Q: What does hybrid DFT (HSE06) give for a (10-11) film of Cr2Pd2C (about 7 Å thick (on the ordered crystal's own axes), with Fe for the outermost Cr)?
A: The net magnetic moment is 1.08 μB per atom.

Task: estimate the DFT (r2SCAN) result for the (110) facet of Mn-Pd-Ga compound MnPd3Ga2 (space group P4/mmm) (8.9 Å thick).
Answer: net magnetic moment 0.75 μB per atom

Q: What does DFT (r2SCAN) give for the (11-20) surface of Co2AgAl4 (space group R3m) (5.6 Å film)?
A: The net magnetic moment is 0.40 μB per atom.

Task: estimate the HISS result for a (100) film of iron cobalt germanide FeCo4Ge (~15 Å thick, indexed on the ordered crystal's axes).
Answer: net magnetic moment 1.75 μB per atom

Task: estimate the DFT-PBEsol result for the (100) facet of Sr2Mn3As2O2 (space group I4/mmm) (7.8 Å thick).
Answer: net magnetic moment 0.96 μB per atom

Task: estimate the DFT (r2SCAN) result for the (0001) facet of Nb-Co compound NbCo3 (space group R-3m) (14.4 Å thick).
Answer: net magnetic moment 0.53 μB per atom

Task: estimate the DFT-PBEsol result for the Lu-Y-Fe compound LuY2Fe9 (space group R-3m).
Answer: net magnetic moment 1.21 μB per atom

Task: estimate the HISS result for the (100) facet of manganese gold oxide MnAuO3 (space group P2_1/m) (13.3 Å thick) (remark: not the ground state).
Answer: net magnetic moment 0.67 μB per atom

Q: What does r2SCAN+rVV10 give for Ni3Cu (space group P4/mmm)?
A: The net magnetic moment is 0.48 μB per atom.

Task: estimate the DFT-PBEsol result for the (100) facet of KNaSmNbO5 (space group P4/nmm) (11.3 Å thick).
Answer: net magnetic moment 0.56 μB per atom

Q: What does hybrid DFT (HSE06) give for the Ni-Pd-Cu compound NiPd7Cu2 (space group Amm2)?
A: The net magnetic moment is 0.32 μB per atom.

Task: estimate the HSE12s result for the (10-10) facet of sodium thallium chromium chloride NaTl2CrCl6 (space group P-3m1) (17.9 Å thick).
Answer: net magnetic moment 0.30 μB per atom